r²SCAN gives trigonal Ba₃SrTaNbSe₉ (P3m1) a mh* (harmonic average over directions) of 0.630 m_0. GGA-PBEsol gives tetragonal PbMg₂H₆ (P4/mmm) a mh* (harmonic average over directions) of 0.965 m_0, a shear modulus (VRH average) of 19.84 GPa, a modulus of elasticity (Hill average) of 51.89 GPa, an elastic stiffness c11 of 77.54 GPa and an elastic stiffness c12 of 15.98 GPa. GGA-PBEsol gives trigonal SrPbS₂O₈ (P-3m1) a mh* (harmonic average over directions) of 1.430 m_0, a shear modulus (VRH average) of 16.20 GPa, a modulus of elasticity (Hill average) of 44.38 GPa, an elastic stiffness c11 of 83.74 GPa and an elastic stiffness c12 of 44.14 GPa. r2SCAN+D3(BJ)-ATM gives monoclinic BaSrAg₂Se₃ (Cm) a mh* (harmonic average over directions) of 0.476 m_0. optB88-vdW predicts that tetragonal SrPb₂SnTe₄ (P4/mmm) has a mh* (harmonic average over directions) of 0.171 m_0. TASK predicts that monoclinic CdHgZn₂TeSe₃ (Cm) has a mh* (harmonic average over directions) of 0.276 m_0. MGGAC gives MgAg2GeS4 (P-42m) a mh* (harmonic average over directions) of 1.526 m_0. GGA-PBEsol predicts that rhombohedral In₂Al₃As₅ (R3m) has a mh* (harmonic average over directions) of 0.135 m_0, a shear modulus (VRH average) of 33.44 GPa, a modulus of elasticity (Hill average) of 85.58 GPa, an elastic stiffness c11 of 115.5 GPa and an elastic stiffness c12 of 42.22 GPa.